GW (G₀W₀@r2SCAN) predicts that orthorhombic C3H5P3O8 (space group Cmc2_1, No. 36) has a calculated band-gap energy of 7.96 eV.

HSE06 predicts that tetragonal Ag3SiTe4 (space group I-42m, No. 121) (at the lattice parameters of Cu3SiTe4) has a calculated band-gap energy of 0.00 eV.

LDA predicts that OsF6 (space group R-3) has a calculated band-gap energy of 0.00 eV.

BEEF-vdW gives hexagonal NiBaO3 (space group P6_3mc, No. 186) (+2.25% biaxial strain in (0001), no Poisson relaxation) a calculated band-gap energy of 1.24 eV.

HSE06 predicts that Li2CaAg2Sb2 (space group R-3m) (on the lattice of Li2CaAg2As2) has a calculated band-gap energy of 0.00 eV.

As measured, Mg2SiO4 (forsterite, Pnma) at ambient pressure has a band gap of 8.8 eV. PBEsol gives modified spinel Mg2SiO4 (at a pressure of 10 GPa) a calculated band-gap energy of 4.94 eV.

LDA (VWN) gives cubic InCuAg4 (space group F-43m, No. 216) a calculated band-gap energy of 0.00 eV.

HSE06 predicts that Ag3TlZrS4 (space group P-43m) (+0.5% biaxial strain in the (001) plane) has a calculated band-gap energy of 2.87 eV.

revTPSS gives rhombohedral Hg3MgS4 (space group R3m, No. 160) a calculated band-gap energy of 0.15 eV.

PBEsol gives rhombohedral InCa8N4 (space group R-3m, No. 166) a calculated band-gap energy of 0.00 eV.

HSE12s gives Sn2GeSeTe2 (space group P3m1) a calculated band-gap energy of 0.52 eV.

PBEsol predicts that Ga4S4SeTe (space group C2/m) (at 6 GPa) has a calculated band-gap energy of 0.00 eV.

r2SCAN predicts that monoclinic RhNiCo2W2 (space group C2, No. 5) ((001) in-plane biaxial strain of -1.6%) has a calculated band-gap energy of 0.00 eV.

HSE06 gives orthorhombic ZnMg3Se2Te2 (space group Pmm2, No. 25) a calculated band-gap energy of 2.47 eV.

r2SCAN+D3(BJ) predicts that triclinic C4H20B4Cl2N2O6 (space group P-1, No. 2) has a calculated band-gap energy of 4.34 eV.

HSE12 predicts that rhombohedral Hf5C4O (space group R-3m, No. 166) (-3% uniaxial deformation along [11-20], cell otherwise fixed) has a calculated band-gap energy of 0.00 eV.

When InLiTe2 (I-42d) is measured, the band gap is 1.46 eV (chalcopyrite). PBEsol predicts that chalcopyrite InLiTe2 (space group I-42d, No. 122) has a calculated band-gap energy of 1.46 eV.

r2SCAN-L gives cubic HgCdBe6Se8 (space group F-43m, No. 216) a calculated band-gap energy of 2.13 eV.

rVV10 gives triclinic C2H7N3O2 (space group P-1, No. 2) a calculated band-gap energy of 3.45 eV.

r2SCAN-L gives monoclinic GaInTa4 (space group C2/m, No. 12) ((001) in-plane biaxial strain of +2%) a calculated band-gap energy of 0.00 eV.

rev-vdW-DF2 predicts that monoclinic GaIn3TeSe2S (space group Pm, No. 6) has a calculated band-gap energy of 0.35 eV.

PBEsol gives rhombohedral BeHgS2 (space group R3m, No. 160) a calculated band-gap energy of 0.83 eV.

In experiments on unstrained Sc2O3 (cubic, Ia-3), the band gap is 6.0 eV. HSE06 gives orthorhombic Sc2O3 (space group Pbca, No. 61) (+3.6% biaxial strain in (100), no Poisson relaxation) a calculated band-gap energy of 5.62 eV.

r2SCAN predicts that monoclinic TiMnAgSe4 (space group C2/m, No. 12) (at the lattice parameters of AgMnTiS4) has a calculated band-gap energy of 0.00 eV.